First-principles data

DD-r2SCAN run on baddeleyite-type hafnium oxide, Ru in an interstitial position, net spin moment: 0 μB for charge 0, 1 μB for charge -1, metastable defect configuration for charge 0 (remark: one charge is never the lowest (negative U)) finished: mass-weighted displacement ΔQ between the charge states (0/-1) = 4.41 amu^½ Å, largest displacement of an atom between the charge states (0/-1) = 0.53 Å